Q: What does r2SCAN+rVV10 give for the reaction Si-O + H2 → Si-H + H-O of one molecule with one Si-O bond in a-SiO$_{2}$ (at one 1.62 Å bond picked as typical, with the attacked Si bonded to 4 O, and the leaving O to 2 Si at an angle of 139° to the bond) (remark: a learned potential made the glass; the highest of 2 saddles)?
A: The zero-point energy correction to the transition-state energy relative to the free gas and the empty glass is 0.14 eV.

Task: estimate the r2SCAN+rVV10 result for the reaction Si-O + H2O → Si-OH + H-O of one molecule with one Si-O bond in amorphous Si2N2O (at one 1.67 Å bond picked for a low product, with the attacked Si bonded to 2 O and 2 N, and the leaving O to 2 Si at an angle of 89° to the bond) (remark: a learned potential made the glass; the highest of 2 saddles).
Answer: zero-point energy correction to the transition-state energy relative to the free gas and the empty glass 0.01 eV

Q: What does r2SCAN+rVV10 give for the reaction Y-O + H2O → Y-OH + H-O of one molecule with one Y-O bond in amorphous Y2Si2O7 (at one 2.26 Å bond picked for a low product, with the attacked Y bonded to 8 O, and the leaving O to 1 Si and 2 Y at angles of 98° and 141° to the bond) (remark: a learned potential made the glass; other bonds change too; the attacked bond doesn't fully break; a higher saddle may lie on the way)?
A: The zero-point energy correction to the transition-state energy relative to the free gas and the empty glass is 0.00 eV.

Q: What does r2SCAN+rVV10 give for the reaction Hf-O + HF → Hf-F + H-O of one molecule with one Hf-O bond in amorphous Hf2Si2O5N2 (at one 1.89 Å bond picked as typical, with the attacked Hf bonded to 3 O and 2 N, and the leaving O to 1 Si and 1 Hf at an angle of 157° to the bond) (remark: a learned potential made the glass; the attacked bond doesn't fully break)?
A: The zero-point energy correction to the transition-state energy relative to the free gas and the empty glass is 0.08 eV and the ΔE$_{ZPE}$ for the reaction (starting from the free gas and the empty glass) is 0.10 eV.

Q: What does r2SCAN+rVV10 give for the reaction Si-O + HF → Si-F + H-O of one molecule with one Si-O bond in organosilicate glass (SiCOH) with one methyl group to three Si (modelled as Si30C10O55H30) (at one 1.61 Å bond picked as typical, with the attacked Si bonded to 4 O, and the leaving O to 2 Si at an angle of 132° to the bond) (remark: the glass is a bond-switching model; the highest of 2 saddles)?
A: The zero-point energy correction to the transition-state energy relative to the free gas and the empty glass is 0.00 eV.

Task: estimate the r2SCAN+rVV10 result for the reaction Si-O + NH3 → Si-NH2 + H-O of one molecule with one Si-O bond in BPSG oxide with atomic ratios B/Si = 3/14 and P/Si = 2/14 (simulation cell Si$_{28}$B$_{6}$P$_{4}$O$_{75}$) (at one 1.61 Å bond picked as typical, with the attacked Si bonded to 4 O, and the leaving O to 2 Si at an angle of 150° to the bond) (remark: the glass is a bond-switching model).
Answer: zero-point energy correction to the transition-state energy relative to the free gas and the empty glass 0.02 eV and ΔE$_{ZPE}$ for the reaction (starting from the free gas and the empty glass) 0.07 eV

Task: estimate the r2SCAN+rVV10 result for the reaction Si-O + H2O → Si-OH + H-O of one molecule with one Si-O bond in x = 1.75 composition of a-SiOₓ modeled by Si$_{40}$O$_{70}$ (at one 1.62 Å bond picked as typical, with the attacked Si bonded to 4 O, and the leaving O to 2 Si at an angle of 125° to the bond) (remark: the glass is a bond-switching model; the highest of 2 saddles).
Answer: zero-point energy correction to the transition-state energy relative to the free gas and the empty glass 0.00 eV

Task: estimate the r2SCAN+rVV10 result for the reaction Si-C + HCl → Si-Cl + H-C of one molecule with one Si-C bond in hydrogenated amorphous silicon carbonitride (SiCN:H) with 39% H (modelled as Si36N22C28H54) (at one 1.89 Å bond picked for a low transition state and for a low product, with the attacked Si bonded to 1 H, 1 N and 2 C, and the leaving C to 1 H and 3 Si at angles of 90°, 110° and 146° to the bond) (remark: the glass is a bond-switching model; the highest of 2 saddles).
Answer: zero-point energy correction to the transition-state energy relative to the free gas and the empty glass 0.09 eV